Computed values

When neutral gallium on the antimony site (GaSb) (next to 1 Al and 3 Ga) in Ga4Al2P3Sb3 (space group Pm, monoclinic) (supercell size: 24 atoms, reference: pure elements) is calculated with PBEsol+D4 (remark: doubtful), the formation energy E_f is 0.75 eV.
We ran WC on neutral interstitial indium (In_i) in InGa4AlSb6 (space group P2, monoclinic) (supercell size: 24 atoms, reference: pure elements) (remark: doubtful: it includes the strain energy of another functional's geometry) and found that its formation energy E_f is 1.51 eV.
When neutral gallium on the zinc site (GaZn) in LaZnGa3 (space group I4mm, tetragonal) (supercell size: 25 atoms, reference: pure elements) is calculated with HSE06 (remark: doubtful: it includes the strain energy of another functional's geometry), the formation energy E_f is 0.07 eV.
We ran r2SCAN+SOC on a neutral zirconium vacancy (VZr) (site 1 of 2) in Hf4Zr3C7 (space group R-3m, rhombohedral) (supercell size: 42 atoms, reference: pure elements) (remark: doubtful: it includes the strain energy of another functional's geometry) and found that its formation energy E_f is 9.76 eV.
When neutral aluminum on the niobium site (AlNb) in TaNbCu3Al3 (space group P4mm, tetragonal) (supercell size: 32 atoms, reference: pure elements) is calculated with r2SCAN+SOC (remark: doubtful: it includes the strain energy of another functional's geometry), the formation energy E_f is -0.50 eV.
When a neutral carbon vacancy (Vac_C) (site 5 of 5) in Nb3WVC5 (space group R3m, rhombohedral) (supercell size: 40 atoms, reference: pure elements) is calculated with PET-MAD-S 1.6 (machine-learned potential), the formation energy E_f is -0.30 eV.
When a neutral C interstitial in HfRuGa5 (space group P4/mmm) (28-atom cell, from the pure elements) is calculated with r2SCAN, the formation energy E_f is 1.43 eV.
When neutral antimony on the palladium site (SbPd) (site 1 of 4) in Cr2Pd9Sb (space group P4/mmm, tetragonal) (supercell size: 24 atoms, reference: pure elements) is calculated with PBEsol, the formation energy E_f is 2.46 eV.